Relaxed structures from a DFT study of N on As's site in Al4Sb3As (P-43m)

They can include metastable forms and reference structures, such as a clean host or a free molecule. Learned potentials proposed many of the starting structures, and made any amorphous part.

A periodic cell (Al24As5NSb18), relaxed in r2SCAN+rVV10:
48
Lattice="-6.0351 -6.0351 6.0351 -6.0351 6.0351 6.0351 -6.0351 0 -12.0703" pbc="T T T"
Sb -8.953 -0.021 -9.129
Al -7.528 1.508 -7.484
Sb -9.156 3.126 -6.064
N -12.064 -6.024 -6.031
Sb -9.142 -3.109 -6.027
As -6.069 0.01 -6.019
Al -10.89 -4.849 -4.871
Al -7.528 -1.496 -4.596
Al -10.624 1.468 -4.597
Al -4.56 1.427 -4.534
Sb -12.057 -3.119 -3.126
Sb -12.088 3.136 -3.136
Sb -9.053 0.002 -3.024
Sb -6.045 3.017 -3.016
Sb -2.92 0.02 -2.916
Al -10.621 -1.508 -1.507
Al -13.541 1.514 -1.537
Al -10.636 4.612 -1.466
Al -4.576 -1.437 -1.429
Al -7.475 1.431 -1.414
As -12.083 0.004 -0.088
Sb -9.052 -3.05 -0.004
Sb -9.051 3.047 -0.005
As -6.019 0.002 0.077
Al -1.175 -1.16 1.162
Al -13.524 -1.439 1.418
Al -10.627 1.432 1.405
Al -7.481 -1.508 1.499
Al -4.559 1.511 1.524
Al -7.462 4.613 1.456
Sb -15.18 0.02 2.902
Sb -9.05 0.003 3.013
Sb -12.058 3.016 3.007
Sb -6.049 -3.122 3.118
Sb -6.016 3.131 3.12
Al -4.548 -1.459 4.549
Al -13.543 1.429 4.525
Al -10.572 -1.496 4.588
Al -7.477 1.466 4.587
Al -7.203 -4.861 4.867
Sb -8.956 -3.114 6.015
As -12.033 0.012 6.007
As -6.033 -0.005 6.029
Sb -8.95 3.121 6.052
Al -7.518 -1.461 7.51
Al -10.575 1.507 7.477
Sb -9.147 -0.021 9.116
Al -10.897 -1.157 10.894

A periodic cell (Al24As5NSb18, charge +2, atomic moments summing to 0.9 μB), relaxed in r2SCAN+rVV10:
48
Lattice="-6.0351 -6.0351 6.0351 -6.0351 6.0351 6.0351 -6.0351 0 -12.0703" pbc="T T T"
Al -7.192 -1.129 -10.911
Sb -8.954 -0.025 -9.123
Al -10.599 -1.448 -7.505
Al -7.51 1.504 -7.47
Sb -9.163 3.13 -6.069
Sb -9.139 -3.14 -6.029
As -6.073 0.015 -6.012
Al -10.908 -4.861 -4.885
Al -7.52 -1.482 -4.598
Al -10.636 1.457 -4.608
Al -4.565 1.417 -4.528
Sb -12.058 -3.135 -3.138
Sb -12.086 3.139 -3.146
Sb -9.062 0.004 -3.032
Sb -6.048 3.009 -3.014
Sb -2.923 0.011 -2.883
Al -10.615 -1.512 -1.51
Al -13.508 1.5 -1.531
Al -10.653 4.641 -1.457
Al -4.621 -1.421 -1.401
Al -7.492 1.437 -1.417
As -12.05 0.006 -0.097
Sb -9.05 -3.081 -0.005
Sb -9.054 3.066 -0.004
As -6.051 0.006 0.087
Al -13.478 -1.422 1.391
Al -10.611 1.437 1.409
Al -7.446 4.638 1.448
Al -7.485 -1.51 1.503
Al -4.593 1.5 1.523
Sb -15.179 0.012 2.872
Sb -9.045 0.005 3.023
Sb -12.055 3.011 3.004
Sb -6.044 -3.14 3.127
Sb -6.016 3.136 3.135
Al -13.534 1.417 4.518
Al -10.578 -1.485 4.589
Al -7.465 1.455 4.596
Al -7.195 -4.862 4.878
N -6.033 -6.023 6.03
Sb -8.968 -3.14 6.02
As -12.029 0.011 5.999
As -6.033 -0.005 6.029
Sb -8.934 3.132 6.058
Al -7.503 -1.448 7.494
Al -10.592 1.501 7.456
Sb -9.146 -0.023 9.111
Al -10.905 -1.133 10.899

A periodic cell (Al24As5NSb18, charge +4), relaxed in r2SCAN+rVV10:
48
Lattice="-6.0351 -6.0351 6.0351 -6.0351 6.0351 6.0351 -6.0351 0 -12.0703" pbc="T T T"
Sb -8.97 -0.038 -9.117
Al -7.515 1.498 -7.462
Sb -9.188 3.136 -6.077
Sb -9.151 -3.189 -6.047
As -6.101 0.007 -6.016
Al -10.934 -4.886 -4.907
Al -7.541 -1.484 -4.609
Al -10.658 1.44 -4.628
Al -4.597 1.385 -4.527
Sb -12.07 -3.168 -3.156
Sb -12.105 3.133 -3.169
Sb -9.087 -0.002 -3.048
Sb -6.058 2.989 -3.005
Sb -2.946 -0.014 -2.843
Al -10.613 -1.532 -1.52
Al -13.484 1.469 -1.529
Al -10.682 4.662 -1.459
Al -4.698 -1.416 -1.368
Al -7.529 1.435 -1.423
As -12.021 -0.007 -0.108
Sb -9.065 -3.139 -0.008
N -0.006 0.001 -0.008
Sb -9.074 3.079 -0.007
As -6.11 -0.001 0.102
Al -1.164 -1.112 1.156
Al -13.437 -1.428 1.362
Al -10.606 1.434 1.415
Al -7.442 4.659 1.436
Al -7.517 -1.532 1.508
Al -4.644 1.477 1.522
Sb -15.181 -0.01 2.83
Sb -9.052 -0.003 3.032
Sb -12.07 3.001 2.993
Sb -6.057 -3.18 3.128
Sb -6.027 3.136 3.145
Al -13.537 1.392 4.503
Al -10.583 -1.491 4.593
Al -4.591 -1.452 4.569
Al -7.468 1.44 4.6
Al -7.183 -4.888 4.894
Sb -8.984 -3.195 6.023
As -12.032 0.003 5.984
As -6.043 -0.017 6.017
Sb -8.93 3.139 6.056
Al -10.615 1.491 7.43
Al -7.495 -1.449 7.469
Sb -9.155 -0.038 9.091
Al -10.917 -1.121 10.895

A periodic cell (Al24As5NSb18, charge +4, atomic moments summing to 0.9 μB), relaxed in r2SCAN+rVV10:
48
Lattice="-6.0351 -6.0351 6.0351 -6.0351 6.0351 6.0351 -6.0351 0 -12.0703" pbc="T T T"
Sb -8.972 -0.025 -9.127
Al -7.516 1.509 -7.453
Sb -9.175 3.141 -6.066
Sb -9.149 -3.169 -6.041
As -6.107 0.011 -6
Al -10.923 -4.871 -4.904
Al -7.548 -1.485 -4.598
Al -13.516 -1.435 -4.585
Al -10.642 1.452 -4.611
Al -4.586 1.391 -4.528
Sb -12.095 3.16 -3.174
Sb -12.061 -3.163 -3.144
Sb -9.077 0.005 -3.038
Sb -6.042 3.004 -2.999
Sb -2.907 -0.002 -2.87
Al -10.6 -1.526 -1.515
Al -13.472 1.493 -1.509
Al -4.664 -1.404 -1.382
Al -7.515 1.44 -1.427
Al -10.683 4.668 -1.429
Al -16.932 -1.103 -1.158
As -12.01 0.003 -0.103
Sb -9.053 -3.124 -0.002
Sb -9.051 3.092 -0.004
As -6.087 0.008 0.093
Al -1.162 -1.095 1.148
Al -13.436 -1.405 1.375
Al -10.586 1.439 1.419
Al -7.416 4.667 1.427
Al -7.499 -1.521 1.505
Al -4.624 1.497 1.507
Sb -15.196 -0.007 2.849
Sb -9.025 0.009 3.029
Sb -12.061 3.002 2.985
Sb -6.046 -3.168 3.128
Sb -6.006 3.156 3.154
Al -13.523 1.39 4.525
Al -10.553 -1.483 4.587
Al -4.581 -1.44 4.579
Al -7.456 1.454 4.604
Al -7.183 -4.869 4.901
N -6.033 -6.013 6.029
Sb -8.957 -3.159 6.03
As -11.997 0.01 5.988
As -6.031 -0.001 6.027
Sb -8.924 3.149 6.055
Al -10.587 1.507 7.442
Sb -9.131 -0.023 9.106

A periodic cell (Al24As5NSb18, charge -2), relaxed in r2SCAN+rVV10:
48
Lattice="-6.0351 -6.0351 6.0351 -6.0351 6.0351 6.0351 -6.0351 0 -12.0703" pbc="T T T"
Sb -8.947 -0.063 -9.155
Al -10.573 -1.451 -7.52
Al -7.519 1.498 -7.523
Sb -9.125 3.112 -6.102
Sb -9.141 -3.099 -5.991
As -6.046 0.023 -6.047
Al -10.95 -4.85 -4.912
Al -13.195 4.85 -4.896
Al -7.513 -1.471 -4.626
Al -4.548 1.429 -4.554
Al -10.619 1.497 -4.602
Sb -12.025 -3.093 -3.123
Sb -12.115 3.114 -3.105
Sb -6.03 -2.998 -3.022
Sb -9.055 0.01 -3.03
Sb -2.898 0.079 -2.911
Al -10.642 -1.483 -1.496
Al -13.554 1.506 -1.51
Al -10.622 4.628 -1.496
Al -4.547 -1.424 -1.446
Al -7.468 1.447 -1.436
As -12.084 0.018 -0.052
Sb -9.047 -3.015 -0.006
As -6.009 0.015 0.034
Sb -9.051 3.056 -0.008
Al -13.543 -1.424 1.427
Al -10.631 1.446 1.423
Al -7.448 -1.481 1.482
Al -4.535 1.5 1.49
Al -7.464 4.62 1.473
Sb -15.19 0.086 2.884
Sb -12.068 -3 3.006
Sb -9.037 0.012 3.013
Sb -6.059 -3.097 3.103
Sb -5.975 3.106 3.079
Al -13.546 1.429 4.54
Al -10.572 -1.478 4.607
Al -7.472 1.5 4.584
Al -7.145 -4.851 4.888
Al -4.892 4.847 4.87
Sb -8.947 -3.099 5.976
As -12.04 0.014 6.026
As -6.025 0.022 6.022
N -6.031 6.017 6.025
Sb -8.963 3.119 6.084
Al -7.504 -1.449 7.495
Al -10.57 1.491 7.5
Sb -9.137 -0.063 9.13

A periodic cell (Al24As5NSb18, charge -1, atomic moments summing to 0.3 μB), relaxed in r2SCAN+rVV10 with forces of up to 0.18 eV/Å left:
48
Lattice="-6.0351 -6.0351 6.0351 -6.0351 6.0351 6.0351 -6.0351 0 -12.0703" pbc="T T T"
Sb -8.961 -0.05 -9.136
Al -10.587 -1.464 -7.512
Al -7.537 1.5 -7.498
Sb -9.153 3.117 -6.08
Sb -9.151 -3.115 -6.001
As -6.071 0.011 -6.027
Al -10.93 -4.866 -4.883
Al -7.531 -1.49 -4.603
Al -10.631 1.479 -4.595
Al -4.565 1.422 -4.538
Sb -12.05 -3.115 -3.121
Sb -12.113 3.123 -3.117
Sb -6.032 -3.014 -3.02
Sb -9.064 0.003 -3.022
Sb -6.049 3.02 -3.018
Sb -2.919 0.044 -2.908
Al -10.639 -1.503 -1.499
Al -13.557 1.504 -1.52
Al -10.641 4.613 -1.474
Al -4.569 -1.437 -1.431
Al -7.48 1.433 -1.417
As -12.091 0.004 -0.066
Sb -9.058 -3.041 -0.001
N -0.005 0 -0.002
Sb -9.059 3.048 0.001
As -6.024 0.001 0.064
Al -13.545 -1.437 1.427
Al -10.636 1.433 1.417
Al -7.474 -1.504 1.499
Al -4.558 1.503 1.517
Al -7.47 4.612 1.471
Sb -15.193 0.045 2.904
Sb -9.051 0.002 3.019
Sb -6.062 -3.118 3.12
Sb -6.002 3.119 3.11
Al -13.549 1.423 4.538
Al -10.579 -1.496 4.601
Al -7.481 1.479 4.591
Al -7.184 -4.87 4.884
Al -4.894 4.872 4.88
Sb -8.959 -3.116 6.001
As -12.041 0.007 6.021
As -6.038 0.003 6.032
Sb -8.959 3.119 6.078
Al -7.197 4.862 7.196
Al -7.521 -1.462 7.508
Al -10.578 1.497 7.495
Sb -9.152 -0.049 9.129

A periodic cell (Al24As5NSb18, charge +1, atomic moments summing to 0.5 μB), relaxed in r2SCAN+rVV10:
48
Lattice="-6.0351 -6.0351 6.0351 -6.0351 6.0351 6.0351 -6.0351 0 -12.0703" pbc="T T T"
Sb -8.957 -0.021 -9.133
Al -10.585 -1.45 -7.515
Al -7.518 1.506 -7.476
Sb -9.164 3.114 -6.067
Sb -9.144 -3.118 -6.028
As -6.069 0.01 -6.014
Al -10.896 -4.854 -4.878
Al -7.524 -1.491 -4.594
Al -10.632 1.453 -4.602
Al -4.556 1.427 -4.528
Sb -12.058 -3.129 -3.133
Sb -12.089 3.129 -3.143
Sb -9.058 -0.002 -3.029
Sb -6.048 3.011 -3.021
Sb -2.914 0.022 -2.909
Al -10.62 -1.506 -1.505
Al -13.531 1.513 -1.527
Al -10.64 4.628 -1.463
Al -4.584 -1.423 -1.423
Al -7.482 1.433 -1.42
As -12.073 0.004 -0.087
Sb -9.051 -3.057 -0.004
Sb -9.053 3.044 -0.004
As -6.028 0.004 0.078
Al -1.167 -1.14 1.164
Al -13.519 -1.427 1.41
Al -10.62 1.432 1.412
Al -7.481 -1.506 1.497
Al -4.569 1.515 1.517
Al -7.458 4.625 1.454
Sb -15.185 0.023 2.895
Sb -9.044 0 3.02
Sb -12.055 3.01 3.012
Sb -6.045 -3.133 3.124
Sb -6.013 3.126 3.128
Al -13.548 1.427 4.52
Al -10.576 -1.493 4.586
Al -7.466 1.453 4.593
Al -7.207 -4.855 4.871
N -6.032 -6.018 6.03
Sb -8.958 -3.117 6.018
As -12.034 0.009 6.001
As -6.033 -0.013 6.031
Sb -8.936 3.118 6.056
Al -7.517 -1.452 7.505
Al -10.586 1.504 7.465
Sb -9.142 -0.021 9.118
Al -10.896 -1.145 10.895

A periodic cell (Al24As5NSb18, charge +3, atomic moments summing to 0.5 μB), relaxed in r2SCAN+rVV10:
48
Lattice="-6.0351 -6.0351 6.0351 -6.0351 6.0351 6.0351 -6.0351 0 -12.0703" pbc="T T T"
Al -7.193 -1.115 -10.911
Sb -8.958 -0.027 -9.124
Al -10.604 -1.437 -7.5
Al -7.508 1.508 -7.463
Sb -9.176 3.125 -6.072
Sb -9.143 -3.151 -6.035
As -6.077 0.019 -6.01
Al -10.911 -4.864 -4.891
Al -7.521 -1.476 -4.598
Al -10.642 1.449 -4.614
Al -4.563 1.417 -4.522
Sb -12.092 3.135 -3.155
Sb -12.059 -3.146 -3.144
Sb -9.069 0.004 -3.039
Sb -6.049 3.003 -3.013
Sb -2.921 0.011 -2.88
Al -10.61 -1.509 -1.509
Al -13.495 1.499 -1.52
Al -10.66 4.657 -1.452
Al -4.628 -1.412 -1.396
Al -7.501 1.439 -1.423
As -12.04 0.003 -0.093
Sb -9.048 -3.093 -0.007
Sb -9.055 3.064 -0.004
As -6.058 0.005 0.085
Al -13.473 -1.414 1.386
Al -10.601 1.437 1.418
Al -7.44 4.651 1.447
Al -7.487 -1.508 1.5
Al -4.602 1.501 1.514
Sb -15.183 0.012 2.866
Sb -9.037 0.001 3.03
Sb -12.054 3.006 3.004
Sb -6.043 -3.155 3.134
Sb -6.01 3.129 3.141
Al -13.536 1.413 4.511
Al -10.578 -1.48 4.591
Al -7.458 1.447 4.602
Al -7.195 -4.865 4.883
N -6.033 -6.02 6.029
Sb -8.963 -3.147 6.024
As -12.027 0.013 5.996
As -6.034 -0.011 6.03
Sb -8.921 3.127 6.062
Al -10.597 1.505 7.448
Al -7.5 -1.437 7.491
Sb -9.141 -0.023 9.112
Al -10.905 -1.121 10.898

A periodic cell (Al24As5NSb18, charge +3, atomic moments summing to 1.4 μB), relaxed in r2SCAN+rVV10:
48
Lattice="-6.0351 -6.0351 6.0351 -6.0351 6.0351 6.0351 -6.0351 0 -12.0703" pbc="T T T"
Sb -8.969 -0.027 -9.126
Al -7.517 1.501 -7.459
Sb -9.166 3.142 -6.064
Sb -9.141 -3.151 -6.032
As -6.103 0.007 -6
Al -10.914 -4.862 -4.896
Al -7.545 -1.49 -4.591
Al -13.52 -1.448 -4.582
Al -10.636 1.456 -4.605
Al -4.586 1.397 -4.538
Sb -12.089 3.159 -3.161
Sb -12.058 -3.151 -3.136
Sb -9.07 0.006 -3.029
Sb -6.043 3.011 -3.004
Sb -2.912 0.002 -2.88
Al -10.608 -1.524 -1.512
Al -13.491 1.494 -1.516
Al -4.65 -1.413 -1.387
Al -7.501 1.435 -1.42
Al -10.678 4.654 -1.431
Al -16.933 -1.116 -1.162
As -12.025 0.007 -0.103
Sb -9.054 -3.106 -0.004
Sb -9.049 3.087 -0.004
As -6.074 0.007 0.091
Al -1.162 -1.113 1.152
Al -13.448 -1.412 1.382
Al -10.599 1.438 1.411
Al -7.421 4.657 1.426
Al -7.493 -1.522 1.503
Al -4.61 1.493 1.513
Sb -15.193 -0.003 2.862
Sb -9.031 0.01 3.02
Sb -12.058 3.008 2.99
Sb -6.048 -3.154 3.118
Sb -6.011 3.158 3.142
Al -13.521 1.398 4.533
Al -10.556 -1.486 4.582
Al -4.577 -1.454 4.576
Al -7.462 1.458 4.599
Al -7.19 -4.861 4.892
N -6.033 -6.018 6.03
Sb -8.967 -3.147 6.024
As -11.999 0.01 5.989
As -6.031 0.001 6.027
Sb -8.932 3.15 6.053
Al -10.584 1.504 7.448
Sb -9.137 -0.022 9.104

A periodic cell (Al48As11NSb36, charge -1, atomic moments summing to 0.3 μB), relaxed in r2SCAN+rVV10:
96
Lattice="6.0351 12.0703 6.0351 6.0351 6.0351 -12.0703 -6.0351 12.0703 -6.0351" pbc="T T T"
Al 1.451 16.651 -13.555
Sb 3.016 15.088 -12.076
As 0.006 18.103 -12.089
Sb 3.024 21.115 -12.077
Al 4.586 10.597 -10.62
Al 1.442 13.517 -10.625
Al -1.442 16.662 -10.634
Al 4.586 16.659 -10.622
Al 1.445 19.551 -10.629
Al 4.598 22.694 -10.625
Sb 6.065 8.952 -9.151
Sb 3.02 12.062 -9.055
Sb 3.025 24.144 -9.054
Sb 6 27.245 -9.149
Sb -0.007 15.085 -9.044
Sb 6.05 15.097 -9.049
Sb 3.013 18.104 -9.04
Sb 0.004 21.122 -9.048
Sb 6.047 21.116 -9.046
Al 4.582 7.483 -7.517
Al 1.438 10.626 -7.48
Al 7.482 10.567 -7.544
Al -1.483 13.518 -7.491
Al 4.596 13.519 -7.492
Al 1.433 16.666 -7.465
Al 7.522 16.659 -7.479
Al 4.591 19.555 -7.468
Al 7.533 22.648 -7.464
Al 1.451 22.701 -7.475
Al 4.615 25.624 -7.528
As 6.072 12.065 -6.066
Sb 9.153 21.025 -6.063
Sb 3.026 9.05 -6.043
As -0.017 12.069 -6.032
Sb -3.115 14.985 -6.004
Sb 3.024 15.086 -6.033
Sb 9.158 15.181 -5.997
As -0.029 18.101 -5.999
As 6.056 18.108 -6.029
Sb 3.007 21.116 -6.016
As 6.027 24.125 -6.032
Sb 3.028 27.15 -6.042
Al -4.874 13.243 -4.875
Al 10.913 16.951 -4.87
Al 1.446 7.481 -4.596
Al -1.484 10.616 -4.588
Al 4.607 10.63 -4.604
Al 1.443 13.515 -4.592
Al 7.54 13.556 -4.618
Al -1.507 16.603 -4.59
Al 4.599 16.666 -4.587
Al 7.516 19.561 -4.574
Al 1.418 19.592 -4.529
Al 4.538 22.706 -4.535
Sb -3.11 12.101 -3.112
Sb 9.15 18.063 -3.112
Sb 3.017 6.027 -3.017
Sb -0.007 9.051 -3.023
Sb 3.031 12.069 -3.024
Sb -0.008 15.078 -3.013
Sb 6.053 15.081 -3.029
Sb -3.013 18.103 -3.014
Sb 3.019 18.108 -3.011
Sb 6.031 21.113 -3.011
Sb 0.039 21.219 -2.913
Sb 2.92 24.098 -2.921
Al 1.454 4.56 -1.451
Al 1.449 10.624 -1.453
Al -1.488 13.5 -1.489
Al 7.534 16.67 -1.498
Al -1.449 19.582 -1.452
Al -1.444 7.474 -1.446
Al 4.58 7.484 -1.441
Al 4.602 13.521 -1.445
Al 1.446 16.658 -1.441
Al 4.545 19.59 -1.422
Al 1.159 22.993 -1.156
N 0.004 0.014 -0.001
As 0.005 6.02 0.002
Sb 3.022 9.063 0.012
As 0.003 12.073 0.001
As 6.042 12.072 0.018
Sb 3.024 15.082 0.01
As 0.002 18.112 0
As 6.039 18.088 -0.008
Sb 2.921 21.212 -0.039
Al 1.448 7.48 1.445
Al 4.591 10.624 1.484
Al 1.49 13.506 1.488
Al 7.499 13.526 1.475
Al 4.609 16.611 1.497
Al 1.455 19.579 1.451
Sb 3.018 18.097 3.017
Sb 3.115 12.107 3.115
Sb 6.012 14.99 3.114
Al 4.883 13.242 4.877

A periodic cell (Al48As11NSb36), relaxed in r2SCAN+rVV10:
96
Lattice="6.0351 12.0703 6.0351 6.0351 6.0351 -12.0703 -6.0351 12.0703 -6.0351" pbc="T T T"
Al 1.457 16.658 -13.537
Sb -3.008 15.097 -12.071
Sb 3.017 15.092 -12.071
As 0.007 18.11 -12.084
Sb 3.015 21.113 -12.074
Al 4.589 10.605 -10.618
Al 1.445 13.521 -10.619
Al -1.435 16.67 -10.625
Al 4.589 16.665 -10.621
Al 1.445 19.549 -10.619
Al 4.597 22.689 -10.633
Sb 6.057 8.953 -9.155
Sb 6.025 27.258 -9.15
Sb 3.023 12.069 -9.055
Sb 6.042 15.097 -9.053
Sb 3.027 24.139 -9.06
Sb -0.001 9.062 -9.044
Sb -0.001 15.097 -9.041
Sb 3.011 18.103 -9.042
Sb 6.035 21.117 -9.043
Al 4.588 7.49 -7.503
Al 1.449 10.634 -7.473
Al 7.491 10.567 -7.544
Al -1.468 13.527 -7.484
Al 4.597 13.522 -7.487
Al 1.434 16.676 -7.454
Al 7.503 16.661 -7.488
Al 4.583 19.549 -7.469
Al 7.527 22.643 -7.469
Al 1.442 22.703 -7.48
Al 4.6 25.633 -7.535
As 6.084 12.073 -6.07
Sb 3.032 9.061 -6.037
As -0.012 12.073 -6.034
Sb -3.12 14.988 -6.015
Sb 3.019 15.092 -6.036
Sb 9.157 15.192 -6.028
As -0.035 18.108 -5.986
As 6.049 18.109 -6.032
Sb 9.152 21.025 -6.047
Sb 2.998 21.121 -6.025
As 6.029 24.135 -6.036
Al -4.862 13.243 -4.863
Al 10.899 16.933 -4.863
Al 1.453 7.485 -4.592
Al -1.465 10.624 -4.581
Al 4.616 10.641 -4.601
Al 1.451 13.514 -4.594
Al 7.55 13.562 -4.611
Al -1.508 16.601 -4.58
Al 4.59 16.667 -4.593
Al 7.498 19.561 -4.578
Al 1.424 19.597 -4.52
Al 4.532 22.7 -4.543
Sb -3.112 12.092 -3.114
Sb 9.154 18.092 -3.117
Sb -3.009 6.036 -3.009
Sb 3.018 6.034 -3.015
Sb 0 9.057 -3.021
Sb 6.036 9.056 -3.017
Sb 3.026 12.068 -3.026
Sb -0.002 15.077 -3.021
Sb 6.046 15.087 -3.036
Sb 3.01 18.104 -3.009
Sb 0.006 21.227 -2.913
Sb 2.921 24.127 -2.918
Al -1.489 13.511 -1.49
Al 4.599 13.514 -1.454
Al 7.529 16.665 -1.504
Al -1.453 19.566 -1.452
Al 1.455 4.57 -1.45
Al -1.437 7.485 -1.439
Al 4.584 7.486 -1.439
Al 1.45 10.629 -1.447
Al 1.438 16.654 -1.438
Al 4.535 19.597 -1.436
Al 1.173 22.968 -1.174
N 0 0 0
As 0.004 6.024 0.002
Sb 3.018 9.06 0.006
As 0.002 12.084 0.001
As 6.037 12.075 0.013
Sb 3.027 15.081 0
As 0.002 18.115 0.002
As 6.036 18.1 -0.008
Sb 2.921 21.224 -0.012
Al 1.443 7.486 1.442
Al 4.582 10.626 1.467
Al 1.493 13.517 1.493
Al 7.492 13.525 1.462
Al 4.601 16.609 1.491
Al 1.456 19.568 1.454
Sb 3.013 6.04 3.011
Sb 3.116 12.094 3.115
Sb 6.024 14.991 3.115
Al 4.863 13.246 4.862

A periodic cell (Al24As5NSb18, charge +1, net moment 1 μB), relaxed in HSE06:
48
Lattice="-6.0351 -6.0351 6.0351 -6.0351 6.0351 6.0351 -6.0351 0 -12.0703" pbc="T T T"
Al -7.202 -1.138 -10.9
Sb -8.963 -0.016 -9.133
Al -10.582 -1.455 -7.519
Al -7.521 1.504 -7.481
Sb -9.162 3.111 -6.064
Sb -9.137 -3.116 -6.038
As -6.068 0.009 -6.012
Al -10.892 -4.848 -4.875
Al -7.529 -1.492 -4.586
Al -10.626 1.452 -4.599
Al -4.551 1.435 -4.525
Sb -12.062 -3.124 -3.125
Sb -12.083 3.123 -3.14
Sb -9.058 0.001 -3.027
Sb -6.047 3.012 -3.022
Sb -2.915 0.019 -2.913
Al -10.613 -1.507 -1.508
Al -13.531 1.51 -1.53
Al -10.637 4.626 -1.466
Al -4.583 -1.422 -1.426
Al -7.486 1.438 -1.428
As -12.071 0.002 -0.083
Sb -9.05 -3.051 -0.004
Sb -9.055 3.039 -0.007
As -6.03 0.006 0.076
Al -13.523 -1.43 1.415
Al -10.616 1.435 1.42
Al -7.487 -1.506 1.499
Al -4.566 1.516 1.521
Al -7.466 4.62 1.455
Sb -15.183 0.02 2.899
Sb -9.045 0.001 3.021
Sb -12.054 3.012 3.015
Sb -6.039 -3.129 3.116
Sb -6.02 3.124 3.122
Al -13.554 1.433 4.516
Al -10.571 -1.497 4.577
Al -7.467 1.451 4.588
Al -7.211 -4.849 4.868
N -6.031 -6.015 6.029
Sb -8.963 -3.112 6.027
As -12.037 0.004 5.997
As -6.033 -0.016 6.033
Sb -8.935 3.113 6.055
Al -7.522 -1.459 7.511
Al -10.586 1.498 7.468
Sb -9.138 -0.014 9.118
Al -10.894 -1.146 10.889

A periodic cell (Al24As5NSb18), relaxed in HSE06:
48
Lattice="-6.0351 -6.0351 6.0351 -6.0351 6.0351 6.0351 -6.0351 0 -12.0703" pbc="T T T"
Sb -8.958 -0.013 -9.128
Al -7.529 1.505 -7.49
Sb -9.148 3.118 -6.059
Sb -9.142 -3.11 -6.037
As -6.066 0.01 -6.015
Al -10.889 -4.853 -4.869
Al -7.534 -1.498 -4.592
Al -10.619 1.468 -4.592
Al -4.555 1.435 -4.531
Sb -12.06 -3.117 -3.123
Sb -12.08 3.13 -3.128
Sb -9.052 0.004 -3.023
Sb -6.044 3.017 -3.017
Sb -2.923 0.012 -2.917
Al -10.616 -1.508 -1.512
Al -13.54 1.512 -1.538
Al -10.632 4.609 -1.468
Al -4.575 -1.442 -1.433
Al -7.479 1.436 -1.42
As -12.077 0.003 -0.083
Sb -9.051 -3.047 -0.006
Sb -9.053 3.044 -0.007
As -6.024 0.002 0.075
Al -1.174 -1.162 1.17
Al -13.528 -1.44 1.423
Al -10.623 1.438 1.411
Al -7.486 -1.511 1.502
Al -4.562 1.513 1.53
Al -7.47 4.608 1.454
Sb -15.177 0.018 2.909
Sb -9.049 0.004 3.011
Sb -12.06 3.018 3.006
Sb -6.039 -3.119 3.114
Sb -6.026 3.131 3.117
Al -4.546 -1.461 4.544
Al -13.544 1.435 4.523
Al -10.568 -1.498 4.58
Al -7.482 1.467 4.583
Al -7.211 -4.854 4.861
N -6.032 -6.025 6.031
Sb -8.962 -3.109 6.028
As -12.033 0.008 6.005
As -6.034 -0.003 6.031
Sb -8.948 3.124 6.048
Al -7.521 -1.462 7.518
Al -10.57 1.509 7.476
Sb -9.145 -0.01 9.115
Al -10.89 -1.164 10.889

A periodic cell (Al24As5NSb18, charge -1, net moment 1 μB), relaxed in HSE06 with forces of up to 0.11 eV/Å left:
48
Lattice="-6.0351 -6.0351 6.0351 -6.0351 6.0351 6.0351 -6.0351 0 -12.0703" pbc="T T T"
Sb -8.966 -0.037 -9.128
Al -7.536 1.5 -7.499
Sb -9.15 3.113 -6.075
Sb -9.148 -3.109 -6.014
As -6.068 0.007 -6.025
Al -10.924 -4.862 -4.878
Al -13.235 4.861 -4.868
Al -7.536 -1.493 -4.598
Al -10.626 1.479 -4.591
Al -4.563 1.429 -4.537
Sb -12.055 -3.11 -3.114
Sb -12.105 3.115 -3.11
Sb -6.032 -3.013 -3.02
Sb -9.063 0.003 -3.02
Sb -6.048 3.021 -3.016
Sb -2.925 0.038 -2.915
Al -10.633 -1.504 -1.501
Al -13.556 1.502 -1.52
Al -10.636 4.607 -1.476
Al -4.566 -1.441 -1.436
Al -7.484 1.438 -1.424
As -12.086 0.002 -0.061
Sb -9.057 -3.039 -0.001
N -0.005 0 -0.003
Sb -9.058 3.045 -0.001
As -6.028 0.001 0.059
Al -13.547 -1.441 1.432
Al -10.631 1.438 1.423
Al -7.48 -1.504 1.501
Al -4.559 1.502 1.518
Al -7.476 4.606 1.473
Sb -15.187 0.039 2.91
Sb -9.052 0.004 3.018
Sb -6.057 -3.115 3.111
Sb -6.008 3.115 3.106
Al -13.551 1.429 4.535
Al -10.576 -1.495 4.596
Al -4.553 -1.466 4.551
Al -7.484 1.478 4.586
Al -7.191 -4.865 4.879
Al -4.888 4.868 4.872
Sb -8.965 -3.109 6.012
As -12.045 0.004 6.021
As -6.038 0.002 6.033
Sb -8.963 3.112 6.069
Al -7.525 -1.463 7.516
Al -10.576 1.496 7.496
Sb -9.147 -0.037 9.127
